Simulation summary

Ta(NtBu)(NEt2)3 adsorbed on Si0.5Ge0.5(100)-(2×1), with one Cl on each dimer atom, coverage 0.41 per nm², intact
functional: r²SCAN+rVV10
remark: the gap nearly closes, so it's sensitive to the cell and method; one random arrangement of the alloy
shortest nonbonded distance from adsorbate H to surface Cl: 2.79 Å